Calculated properties

HISS predicts that the (110) surface of MnCu3Al4 (space group P4/mmm) (6.2 Å film) has a magnetization M of 0.5 μ_B/atom.

SCAN gives the point defect Se_Si (site 1 of 2) in alpha-Si3N4 (1 in 12) (remark: doubtful: it includes the strain energy of another functional's geometry) a substitution energy of 8.3 eV.

DFT-r2SCAN gives the point defect Cd_Mn (next to 4 Co and 4 Mn) in Mn2CoAl (space group F-43m) (1 in 16) a calculated E_LUMO − E_HOMO of 0.000 eV.

vdW-DF-C09 predicts that the (110) surface of Ir2ZnGa (space group P4/mmm) (6.4 Å film) (remark: doubtful: it includes the strain energy of another functional's geometry) has a γ_surf of 2.5 J m-2.

BEEF-vdW gives ScGe2(100) (space group Cmcm) (7.7 Å film) (remark: doubtful: it includes the strain energy of another functional's geometry) a γ_surf of 1.3 J m-2.

DFT-PBEsol gives the neutral point defect Vac_Y in YPo (space group Fm-3m) (32-atom cell) a N(E) within ~0.4 eV of E_F of 0.622 states/eV per atom.

DFT-r2SCAN predicts that Ni substituting for V in α-V2O5 (space group Pmmn) (1 in 8) has an a-axis length of 3.528 Å, a lattice parameter b of 11.59 Å, a c of 4.238 Å, a mean distance between the dopant and its 5 nearest neighbours of 1.823 Å and a relative change in volume per atom of -2.865 %.

DD-r²SCANH predicts that the point defect Ca_La in LaCuO3 (space group Ama2) (1 in 8) (remark: doubtful) has a calculated largest eigenvalue gap in the neighborhood of the Fermi level of 1.815 eV.

LDA (VWN) predicts that L10 AuCu (space group P4/mmm) has a N(E) within ~0.4 eV of E_F of 0.309 states/eV per atom.

OFR2 predicts that a neutral Ru vacancy in ScRuNiSi2 (space group I-4m2) (25-atom cell, from the pure elements) (remark: doubtful: it includes the strain energy of another functional's geometry) has an energy of formation of 1.5 eV.

DFT-r2SCAN predicts that the point defect Fe_Hf in AlB2-type HfB2 (1 in 8) (remark: doubtful) has a N(E) within ~0.4 eV of E_F of 0.142 states/eV per atom, a net spin magnetization integrated over the cell of 3.606 μ_B and a highest spin moment of any atom of 3.108 μ_B.

rVV10 predicts that TaW2ReSe8 (space group Pmm2) has a formation energy from the elements of -0.4 eV atom⁻¹.